First-principles data

| Compound | Symmetry | System | Functional | Relaxation volume difference ΔΩ_rel (pair minus sum of isolated defects) [Å³] | Maximum displacement d_max of the host atoms [angstrom] | Partial charge on zinc from Bader analysis [e] | Closest Zn-Cu contact [angstrom] | Distance of the zinc atom from its nominal lattice position [angstrom] | Partial charge on carbon from Bader analysis [e] |
|---|---|---|---|---|---|---|---|---|---|
| copper | Fm-3m, cubic | Zn_Cu-C_i pair, 108-site supercell, 4.02 Å apart, sharing 1 host neighbour, C beside 6 Cu | r2SCAN | -0.1 | 0.12 | 0.27 | 2.49 | 0.03 | -0.94 |